Simulation summary

ZnF2 surface with (110) orientation, reaction Zn(NMe2)* + F* + HNMe2(g) → Zn(NMe2)2* + HF(g) at a top Zn atom (originally bonded to 5 F), 1.65 nm² supercell
functional: rev-vdW-DF2//r2SCAN+rVV10
remark: not checked against measurements; a state may be metastable
reaction energy of ligand uptake: 0.65 eV

BaF2 surface with (111) orientation, reaction Ba* + F* + Hacac(g) → Ba(acac)* + HF(g) at a top Ba atom (originally bonded to 7 F), 1.48 nm² supercell
functional: r2SCAN+rVV10
remark: not checked against measurements
reaction energy of ligand uptake: 0.26 eV

bare bixbyite In2O3(111), reaction InCl3(PMe3)* + PMe3(g) → InCl3(PMe3)2* at a top In atom (originally bonded to 5 O), 1.78 nm² cell
functional: rev-vdW-DF2//r2SCAN+rVV10
remark: not checked against measurements; a state may be metastable
reaction energy of ligand uptake: -0.89 eV

F-terminated α-Al2O3(0001) (15.3 F/nm²), reaction Al(NMe2)* + F* + Ga(NMe2)3(g) → Al(NMe2)2* + GaF(NMe2)2(g) at a top Al atom (originally bonded to 3 O and 3 F), 1.37 nm² supercell
functional: r2SCAN+rVV10
remark: not checked against measurements; a state may be metastable
reaction energy of ligand uptake: 1.96 eV

HfF4(100) + 1 HfF4 unit, reaction HfBr2* + F* + HBr(g) → HfBr3* + HF(g) at the added Hf atom (originally bonded to 6 F), 1.52 nm² supercell
functional: RPBE//r2SCAN+rVV10
remark: not checked against measurements
reaction energy of ligand uptake: 0.41 eV

unmodified β-Ga2O3(010) surface, reaction Ga* + CF3COOH(g) → Ga(CF3COO)* + H* (on O) at a top Ga atom (originally bonded to 3 O), 1.37 nm² supercell
functional: ωB97M-V//r2SCAN+rVV10
remark: not checked against measurements; the surface is metastable, as it has a lower form
reaction energy of ligand uptake: -3.44 eV

fivefold-coordinated site on the α-AlF3 (01-12) surface, reaction Al* + F* + Hhfac(g) → Al(hfac)* + HF(g) at a top Al atom (originally bonded to 5 F), 1.92 nm² supercell
functional: rev-vdW-DF2//r2SCAN+rVV10
remark: not checked against measurements
reaction energy of ligand uptake: -0.86 eV

amorphous-state HfOF2, reaction Hf(hfac)* + F* + Hhfac(g) → Hf(hfac)2* + HF(g) at a top Hf atom (originally bonded to 6 F), 1.39 nm² supercell
functional: RPBE//r2SCAN+rVV10
remark: not checked against measurements; a state may be metastable; crowded by its periodic images; one site of one small amorphous model
reaction energy of ligand uptake: 0.99 eV

HfF4(100) + 1 HfF4 unit, reaction Hf(hfac)* + F* + Hhfac(g) → Hf(hfac)2* + HF(g) at the added Hf atom (originally bonded to 6 F), 1.52 nm² supercell
functional: ωB97M-V//r2SCAN+rVV10
remark: not checked against measurements
reaction energy of ligand uptake: -0.67 eV

β-ZrF4(100) decorated with a single ZrF4 unit, reaction Zr* + F* + HCl(g) → ZrCl* + HF(g) at the added Zr atom (originally bonded to 6 F), 1.54 nm² supercell
functional: rev-vdW-DF2//r2SCAN+rVV10
remark: not checked against measurements
reaction energy of ligand uptake: 0.29 eV

NiCl2 surface with (10-14) orientation, reaction Ni* + N2H4(g) → Ni(N2H4)* at a top Ni atom (originally bonded to 5 Cl), 1.44 nm² supercell
functional: rev-vdW-DF2//r2SCAN+rVV10
remark: not checked against measurements
reaction energy of ligand uptake: -1.30 eV

amorphous-state AlOF, reaction Al* + F* + Sn(acac)2(g) → Al(acac)* + SnF(acac)(g) at a top Al atom (originally bonded to 4 F and 2 O), after surface restructuring, in a cell of 1.39 nm²
functional: ωB97M-V//r2SCAN+rVV10
remark: not checked against measurements; one site of one small amorphous model
reaction energy of ligand uptake: -1.24 eV